{"formula": "Ga2KTe3Tl", "sg": "C2/m", "xc": "r2SCAN+rVV10", "ρ [g/cc]": 5.36, "energy relative to competing phases [meV atom⁻¹]": 12, "cohesion energy [eV/atom]": 3.01}
{"formula": "As2OsP2", "sg": "P2_1/c", "xc": "r2SCAN", "ρ [g/cc]": 7.80, "energy relative to competing phases [meV atom⁻¹]": 105, "cohesion energy [eV/atom]": 4.39}
{"formula": "B7BeMg4", "sg": "P-6m2", "xc": "r2SCAN", "ρ [g/cc]": 2.52, "energy relative to competing phases [meV atom⁻¹]": 115, "cohesion energy [eV/atom]": 4.54, "DOS at the Fermi level [per eV per atom]": 0.27}
{"formula": "N2SrTi", "sg": "P4/nmm", "xc": "r2SCAN", "ρ [g/cc]": 4.68, "energy relative to competing phases [meV atom⁻¹]": -134, "cohesion energy [eV/atom]": 5.62}
{"formula": "BiInSe2", "sg": "R-3m", "xc": "r2SCAN", "ρ [g/cc]": 6.96, "energy relative to competing phases [meV atom⁻¹]": 107, "cohesion energy [eV/atom]": 2.86, "DOS at the Fermi level [per eV per atom]": 0.01}
{"formula": "LaAg2O4", "sg": "C2/c", "xc": "r2SCAN", "ρ [g/cc]": 7.20, "energy relative to competing phases [meV atom⁻¹]": -21, "cohesion energy [eV/atom]": 4.49}
{"formula": "CsIr3Te8", "sg": "C2/m", "xc": "r2SCAN", "ρ [g/cc]": 7.56, "energy relative to competing phases [meV atom⁻¹]": 47, "cohesion energy [eV/atom]": 3.76, "DOS at the Fermi level [per eV per atom]": 0.41}
{"formula": "CsCuAl2Te4", "sg": "Ama2", "xc": "r2SCAN+rVV10", "ρ [g/cc]": 4.80, "cohesion energy [eV/atom]": 3.48}
{"formula": "CrNa2O2", "sg": "P-3m1", "xc": "r2SCAN", "ρ [g/cc]": 3.22, "energy relative to competing phases [meV atom⁻¹]": 98, "cohesion energy [eV/atom]": 4.00, "DOS at the Fermi level [per eV per atom]": 0.08}
{"formula": "TiVO4", "sg": "I41md", "xc": "r2SCAN+U", "ρ [g/cc]": 4.45, "energy relative to competing phases [meV atom⁻¹]": 21}
{"formula": "YCuO2", "sg": "P63/mmc", "xc": "r2SCAN+U", "ρ [g/cc]": 4.99, "energy relative to competing phases [meV atom⁻¹]": 16}
{"formula": "Ba7Cd2Zn4Hf4O21", "sg": "Cm", "xc": "r2SCAN", "ρ [g/cc]": 7.05, "energy relative to competing phases [meV atom⁻¹]": 94, "cohesion energy [eV/atom]": 5.59}
{"formula": "Be2C3Si2", "sg": "I-4m2", "xc": "r2SCAN+rVV10", "ρ [g/cc]": 2.99, "energy relative to competing phases [meV atom⁻¹]": 172, "cohesion energy [eV/atom]": 5.93}
{"formula": "CaLi2Se2", "sg": "P-3m1", "xc": "r2SCAN+rVV10", "ρ [g/cc]": 3.37, "energy relative to competing phases [meV atom⁻¹]": 3, "cohesion energy [eV/atom]": 3.96}
{"formula": "Al8GaK3", "sg": "I-4m2", "xc": "r2SCAN", "ρ [g/cc]": 2.20, "energy relative to competing phases [meV atom⁻¹]": -1, "cohesion energy [eV/atom]": 2.89, "DOS at the Fermi level [per eV per atom]": 0.05}
{"formula": "MgNi2Si", "sg": "Fm-3m", "xc": "PBEsol", "ρ [g/cc]": 6.00, "energy relative to competing phases [meV atom⁻¹]": 131, "DOS at the Fermi level [per eV per atom]": 0.48}
{"formula": "CsSiBS4", "sg": "I-4", "xc": "r2SCAN", "ρ [g/cc]": 2.69, "energy relative to competing phases [meV atom⁻¹]": -4, "cohesion energy [eV/atom]": 4.30}
{"formula": "NaO9V4", "sg": "Pc", "xc": "r2SCAN+U", "ρ [g/cc]": 3.67, "energy relative to competing phases [meV atom⁻¹]": 48}
{"formula": "Co2SnTeZr2", "sg": "I-42d", "xc": "r2SCAN+rVV10", "ρ [g/cc]": 8.18, "energy relative to competing phases [meV atom⁻¹]": -32, "cohesion energy [eV/atom]": 5.33}
{"formula": "A15 Nb3Si", "sg": "Pm-3n", "xc": "r2SCAN", "ρ [g/cc]": 7.69, "energy relative to competing phases [meV atom⁻¹]": 84, "cohesion energy [eV/atom]": 6.40, "DOS at the Fermi level [per eV per atom]": 1.30, "expt.": "Nb3Si (Ti3P type, P42/n): density = 7.52 g/cm³ (from lattice parameters)"}
{"formula": "Ba7O21TiZr6", "sg": "R-3", "xc": "r2SCAN", "ρ [g/cc]": 6.17, "cohesion energy [eV/atom]": 6.79}
{"formula": "GaS", "sg": "P2/m", "xc": "r2SCAN", "ρ [g/cc]": 3.64, "energy relative to competing phases [meV atom⁻¹]": 35, "cohesion energy [eV/atom]": 3.64, "expt.": "GaS (hexagonal (lamellar), P63/mmc): density = 3.86 g/cm³"}
{"formula": "In2GeAs", "sg": "P-4m2", "xc": "r2SCAN", "ρ [g/cc]": 5.46, "energy relative to competing phases [meV atom⁻¹]": 127, "cohesion energy [eV/atom]": 2.96, "DOS at the Fermi level [per eV per atom]": 0.29}
{"formula": "Au2CsIn3", "sg": "P-3m1", "xc": "r2SCAN", "ρ [g/cc]": 7.68, "energy relative to competing phases [meV atom⁻¹]": 51, "cohesion energy [eV/atom]": 2.74, "DOS at the Fermi level [per eV per atom]": 0.27}